Computed values

Crystal; Space group; Case; Method; Result
rock-salt thallous iodide; -; -; AM05; directionally averaged hole effective mass (harmonic mean) 0.314 mₑ
tetragonal In5AlP6; P-4m2; +2.4% axial strain in the [001] direction; WC; directionally averaged hole effective mass (harmonic mean) 0.131 mₑ
FeMg3S8; R-3; -; PBE; directionally averaged hole effective mass (harmonic mean) 1.523 mₑ
hexagonal WSeTe; P-6m2; -; GLLB-SC; directionally averaged hole effective mass (harmonic mean) 0.581 mₑ
CsLuTi2O6; Amm2; at 4.5 GPa; PBEsol; directionally averaged hole effective mass (harmonic mean) 1.342 mₑ
rhombohedral Al2PAs; R3m; -; revPBE; directionally averaged hole effective mass (harmonic mean) 0.288 mₑ
beta-BiI; C2/m; -; rev-vdW-DF2; directionally averaged hole effective mass (harmonic mean) 0.648 mₑ
rhombohedral InGaAl2O6; R3; -; PBE; "directionally averaged hole effective mass (harmonic mean) 1.843 mₑ; polycrystalline shear modulus in the Voigt-Reuss-Hill approximation 91.19 GPa; Hill-averaged Young's modulus 236.0 GPa; elastic constant C11 357.1 GPa; elastic constant C12 148.2 GPa"
W3MoS8; P-6m2; +2.25% biaxial strain in the (0001) plane, other dimensions held; GFN1-xTB (tight binding); "directionally averaged hole effective mass (harmonic mean) 0.666 mₑ; energy relative to the unstrained structure 12.11 meV per atom; average in-plane normal stress (+ tensile, − compressive) 4.790 GPa"
monoclinic W4S7Se; Pm; +0.5% axial strain in the [010] direction; rev-vdW-DF2; directionally averaged hole effective mass (harmonic mean) 0.639 mₑ
sinoite (disilicon dinitride oxide); -; (100) biaxial strain, ε = +1%; r²SCAN; directionally averaged hole effective mass (harmonic mean) 2.356 mₑ
rhombohedral Ca3LaTa3O12; R3m; -; AM05; directionally averaged hole effective mass (harmonic mean) 1.330 mₑ